{"formula": "monoclinic HfIr2NiSi4", "sg": "Pm", "case": "ε_biax = -1.6% in the (010) plane", "xc": "PET-MAD-S 1.6 (machine-learned potential)", "E_strained − E_unstrained [meV/atom]": 5.734, "average in-plane normal stress (+ tensile, − compressive) [GPa]": -3.806}
{"formula": "tetragonal Na4LiF5", "sg": "I4/mmm", "case": "ε_biax = +1% in the (001) plane", "xc": "DFT-PBE", "E_strained − E_unstrained [meV/atom]": 0.740, "average in-plane normal stress (+ tensile, − compressive) [GPa]": 0.943}
{"formula": "V6PtSi", "sg": "Pm-3", "case": "-2.25% biaxial strain in the (001) plane, other dimensions held", "xc": "PET-OMat-S (machine-learned potential)", "E_strained − E_unstrained [meV/atom]": 21.15, "average in-plane normal stress (+ tensile, − compressive) [GPa]": -11.84}
{"formula": "tetragonal In5PAs4", "sg": "I-4", "case": "ε_[100] = -3%, uniaxial", "xc": "PET-MAD-S 1.6+D3(BJ) (machine-learned potential)", "E_strained − E_unstrained [meV/atom]": 3.625, "σ_uniaxial (tensile > 0) [GPa]": -1.409}
{"formula": "TiTaWCo9", "sg": "P3m1", "case": "+1.2% uniaxial strain along [0001]", "xc": "PET-OMat-S (machine-learned potential)", "E_strained − E_unstrained [meV/atom]": 2.169, "σ_uniaxial (tensile > 0) [GPa]": 4.797}
{"formula": "trigonal In3GaSe4", "sg": "P3m1", "case": "ε_biax = -1% in the (0001) plane", "xc": "PBE+D3(BJ)", "E_strained − E_unstrained [meV/atom]": 1.528, "average in-plane normal stress (+ tensile, − compressive) [GPa]": -0.851}
{"formula": "TiPtSiGe", "sg": "Pmn21", "case": "+3% uniaxial strain along [100]", "xc": "PET-OMat-S (machine-learned potential)", "E_strained − E_unstrained [meV/atom]": 2.956, "σ_uniaxial (tensile > 0) [GPa]": 2.083}
{"formula": "monoclinic LiAgF4", "sg": "P2_1/c", "case": "ε_[100] = +4.5%, uniaxial", "xc": "DFT-PBEsol", "E_strained − E_unstrained [meV/atom]": 4.396, "σ_uniaxial (tensile > 0) [GPa]": 2.404}